As measured, the interface of ZnTe with CdSe has a conduction band offset of 1.35 eV (ZnTe's edge is the higher, film). r²SCAN+rVV10 with HSE06 band edges gives F-43m ZnTe(100) on F-43m CdSe(100), fit 3 (remark: this method missed its lab check) a conduction offset (film less substrate) of 1.46 eV.

r2SCAN gives Ti in place of Ni at the interface of NiGe(101) on Ge(111) (0.9×10¹⁴ per cm²) (remark: the Fermi level reaches a band edge; an idealized interface; this method failed its lab check) a shift of the electron barrier (doped less clean) of 0.04 eV.

a dielectric-dependent hybrid+SOC gives the LaScO3/KTaO3 heterojunction (substrate: LaAl0.5Lu0.5O3(001)) (remark: this method failed a lab check: barrier for electrons) an electron barrier from the first layer into the second of -2.546 eV.

r²SCAN with HSE06 band edges gives the Ti5Si3/Ge(111) contact an electron barrier of 0.53 eV and a hole barrier of 0.12 eV.

r²SCAN with HSE06 band edges predicts that RhTc on amorphous HfO2 (remark: a learned potential made the glass; doubtful) has a hole barrier of 3.535 eV.

r²SCAN+rVV10 with HSE06 band edges predicts that a film of hexagonal GaS(0001) on tetragonal MgF2(100) has a valence offset (film less substrate) of 5.48 eV and a conduction offset (film less substrate) of -1.88 eV.

r²SCAN with HSE06 band edges gives the Sc3Si5/CdTe(001) contact (remark: this method failed a lab check: a barrier's change between two contacts on one III–V crystal; this method failed a lab check: a barrier's change between two nitrides or other such compounds on Si or Ge) an electron barrier of 0.24 eV and a hole barrier of 1.01 eV.

r2SCAN predicts that the Sc3Si5/c-BN(110) contact has an interface energy of 3.02 J/m².